HSE run on HfZrBiSb in P-3m1, substitutional germanium impurity at the antimony site (Ge_Sb) (next to 6 Zr), 1 in 8 finished: DOS within ~0.4 eV of E_F = 0.309 states/eV per atom
r²SCAN+rVV10 run on Co3Cu4 in R-3m finished: DOS within ~0.4 eV of E_F = 0.560 states/eV per atom, spin polarization ratio near the Fermi energy = -50.83 %, maximum local spin moment = 1.945 Bohr magnetons
OFR2 run on Au12In3Bi in Amm2, neutral indium self-interstitial (In_i), 32-atom cell finished: DOS within ~0.4 eV of E_F = 0.283 states/eV per atom
GGA-PBEsol run on Ag2GeSiTe4 in Fmm2, Ga substituting for Ge, 1 in 4 finished: DOS within ~0.4 eV of E_F = 0.228 states/eV per atom
r²SCAN+D3(BJ)+SOC run on Y3Pd8Au in Cm finished: DOS within ~0.4 eV of E_F = 0.451 states/eV per atom
HSE run on TaAu4 in C2/m, Cr substituting for Ta, 1 in 6 finished: DOS within ~0.4 eV of E_F = 0.405 states/eV per atom, spin polarization ratio near the Fermi energy = -5.39 %, net spin magnetic moment per cell = 3.442 Bohr magnetons, maximum local spin moment = 4.161 Bohr magnetons
GGA-PBEsol run on FeAlGe in I4mm finished: DOS within ~0.4 eV of E_F = 0.331 states/eV per atom, spin polarization ratio near the Fermi energy = 17.10 %, maximum local spin moment = 1.123 Bohr magnetons
MS0 run on AgCu2SbTe4 in I-42m finished: DOS within ~0.4 eV of E_F = 0.298 states/eV per atom
r²SCAN run on MnCo3Ni6 in P21/m finished: DOS within ~0.4 eV of E_F = 0.822 states/eV per atom, spin polarization ratio near the Fermi energy = -61.90 %, maximum local spin moment = 3.615 Bohr magnetons
HSE06+D3(BJ) run on TaCoTe2 in P21/c (remark: doubtful: the cell isn't fully relaxed) finished: DOS within ~0.4 eV of E_F = 0.203 states/eV per atom
r²SCAN run on Cu2ZnAlTe4 in I-42m, substitutional sulfur impurity at the tellurium site (S_Te), 1 in 16 finished: DOS within ~0.4 eV of E_F = 0.443 states/eV per atom
r²SCAN+SOC run on HfTa2Nb2C5 in C2/m, substitutional germanium impurity at the carbon site (Ge_C) (next to 1 Hf, 2 Nb and 3 Ta), 1 in 15 finished: DOS within ~0.4 eV of E_F = 0.313 states/eV per atom
GAM run on Mg2Hf2ZnCd3 in Fmmm finished: DOS within ~0.4 eV of E_F = 0.461 states/eV per atom, MgHfZn2–MgHfCd2 mixing energy (P4/mmm endmembers as reference) = 23.37 meV/atom
r²SCAN+SOC run on MgAu8Al2 in P-1 finished: DOS within ~0.4 eV of E_F = 0.236 states/eV per atom
rSCAN run on TiNbCo4Al2 in P4/mmm finished: DOS within ~0.4 eV of E_F = 0.340 states/eV per atom, spin polarization ratio near the Fermi energy = 92.97 %, maximum local spin moment = 0.981 Bohr magnetons
LDA run on Ti2Se3 in P21/m finished: DOS within ~0.4 eV of E_F = 0.734 states/eV per atom
GGA-PBEsol run on MoAlO4 in Cmmm finished: DOS within ~0.4 eV of E_F = 0.253 states/eV per atom
LDA run on Y3RhIn2Al3 in P31m, substitutional silicon impurity at the aluminum site (Si_Al), 1 in 9 finished: DOS within ~0.4 eV of E_F = 0.406 states/eV per atom
HISS run on EuZn2Sb2 in P-3m1, under -2% of biaxial strain in the (0001) plane (on the ordered crystal's own axes) finished: DOS within ~0.4 eV of E_F = 0.025 states/eV per atom, spin polarization ratio near the Fermi energy = 63.86 %, maximum local spin moment = 6.938 Bohr magnetons
GGA-PBEsol run on CaY2GaO in P4/mmm finished: DOS within ~0.4 eV of E_F = 0.406 states/eV per atom, Voigt–Reuss–Hill shear modulus = 58.03 GPa, Young's modulus (Voigt–Reuss–Hill average) = 140.6 GPa, C11 = 175.9 GPa, C12 = 45.89 GPa, C13 = 35.86 GPa
vdW-DF3-opt1 run on Nb3B2 in P4/mbm, substitutional cadmium impurity at the niobium site (Cd_Nb) (12-fold site), 1 in 18 finished: DOS within ~0.4 eV of E_F = 0.346 states/eV per atom
HSE03 run on MoIr5Al4 in P4/mmm (remark: doubtful) finished: DOS within ~0.4 eV of E_F = 0.206 states/eV per atom
GGA-PBEsol run on BaHf4S8 in R-3m, substitutional chlorine impurity at the sulfur site (Cl_S) (site 2 of 2), 1 in 16 finished: DOS within ~0.4 eV of E_F = 0.336 states/eV per atom
GGA-PBEsol run on Ru3AuAl4 in Pmmm, substitutional palladium impurity at the ruthenium site (Pd_Ru) (14-fold site), 1 in 12 finished: DOS within ~0.4 eV of E_F = 0.242 states/eV per atom
MS-B86bl run on Hf5ZrB3N2 in P1 finished: DOS within ~0.4 eV of E_F = 0.369 states/eV per atom
GGA-PBEsol run on V2Mn3Al in P4/mmm, substitutional rhenium impurity at the manganese site (Re_Mn) (next to 6 Mn and 8 V), 1 in 12 finished: DOS within ~0.4 eV of E_F = 0.810 states/eV per atom, spin polarization ratio near the Fermi energy = -45.37 %, net spin magnetic moment per cell = 6.525 Bohr magnetons, maximum local spin moment = 1.044 Bohr magnetons
r²SCAN run on ordered Ta0.125Nb0.875P in Cmm2 finished: DOS within ~0.4 eV of E_F = 0.211 states/eV per atom
GGA-PBEsol run on Co5NiS8 in F-43m, Cu substituting for Ni, 1 in 4 finished: DOS within ~0.4 eV of E_F = 0.594 states/eV per atom
MGGAC run on Ti5Nb5Si6 in Cm finished: DOS within ~0.4 eV of E_F = 0.716 states/eV per atom
HSE run on Au3GaAl2 in P21/m finished: DOS within ~0.4 eV of E_F = 0.231 states/eV per atom
r²SCAN run on Pt5Cu2Ga in Pbam, substitutional palladium impurity at the copper site (Pd_Cu), 1 in 8 finished: DOS within ~0.4 eV of E_F = 0.611 states/eV per atom
r²SCAN run on CaIrGaSn in Cmc21, substitutional bismuth impurity at the tin site (Bi_Sn), 1 in 8 finished: DOS within ~0.4 eV of E_F = 0.417 states/eV per atom